Calculated properties

We ran GGA-PBE on the (10-10) surface plane of InAl₅N₆ (No. 157) (4.8 Å film) and found that its surface formation energy is 2.16 J/m^2. We ran GGA-PBE on the (101) surface plane of Cu₂Ca₃O₄Cl₂ (No. 139) (7.6 Å film) and found that its surface formation energy is 0.75 J/m^2. We ran PET-MAD-S 1.6 (machine-learned potential) on the (010) surface plane of In₃P₂Sb (No. 44) (6.4 Å film) and found that its surface formation energy is 0.74 J/m^2. We ran GGA-PBE on the (110) surface of IrO2 (Pa-3) (6.9 Å film) (remark: doubtful: it includes the strain energy of another functional's geometry) and found that its surface formation energy is 2.01 J/m^2. When the (11-20) surface plane of HgCdSTe (No. 160) (6.7 Å film) is calculated with r²SCAN, the surface formation energy is 0.22 J/m^2. When the (11-20) surface plane of Cu₃Au (No. 166) (5.4 Å film) is calculated with EAM (force field), the surface formation energy is 1.55 J/m^2. We ran PBE+D3(BJ) on the (10-10) surface plane of ZnMgSe₂ (No. 186) (3.6 Å film) (remark: doubtful: it includes the strain energy of another functional's geometry) and found that its surface formation energy is 0.53 J/m^2. We ran GGA-PBE on the (010) surface plane of SnGeO₄ (No. 65) (13.1 Å film) (remark: doubtful: it includes the strain energy of another functional's geometry) and found that its surface formation energy is 0.93 J/m^2.